HSE06 gives BaAuZn2Si (barium gold zinc silicide) (I4mm) a theoretical band gap of 0.0 eV.

r2SCANh predicts that beta-cristobalite silicon dioxide (I-42d) has a theoretical band gap of 7.4 eV. When SiO2 (amorphous) is measured, the band gap is 9.1 eV.

HSE06 gives Heusler YAu2In (Fm-3m) a theoretical band gap of 0.0 eV.

AM05 gives ordered AlSb0.2As0.8 (Immm) a theoretical band gap of 0.0 eV.

vdW-DF3-opt1 gives V4Cr intermetallic (R-3m) a theoretical band gap of 0.0 eV.

evGW0@PBEsol predicts that Ca3Ga2O6 (I4/mmm) has a theoretical band gap of 3.5 eV.

WC predicts that BaSrZn2SiGa (P3m1) has a theoretical band gap of 0.0 eV.

SG4 predicts that HfTa2NbC4 (hafnium tantalum niobium carbide) (Pmmm) has a theoretical band gap of 0.0 eV.

EV93 gives PbBe4SSe4 (I-4m2) a theoretical band gap of 0.8 eV.

HSE06 gives CsRhSe2 (cesium rhodium selenide) (R-3m) a theoretical band gap of 1.8 eV.

HSE06 predicts that alpha-GeTe (R3m) has a theoretical band gap of 0.8 eV. When GeTe (R3m) is measured, the optical gap is 0.8 eV (crystalline, approximate absorption edge, probably Burstein-shifted above the true gap).

AM05 gives Sc2ZrN3 (scandium zirconium nitride) (Immm) (uniaxial strain ε = -1.5% along [010]) a theoretical band gap of 0.0 eV.

HSE06 gives HPbOI (C2/m) a theoretical band gap of 3.0 eV.

rSCAN predicts that TlBiF4 (thallium bismuth fluoride) (R-3m) has a theoretical band gap of 4.3 eV.

r²SCAN gives Al3P2As (I-4m2) (at a pressure of 1 GPa) a theoretical band gap of 1.8 eV.

OFR2 predicts that ordered ZnSe0.25Te0.75 (R-3m) (constrained to the Sn4SeTe3 lattice) has a theoretical band gap of 0.0 eV.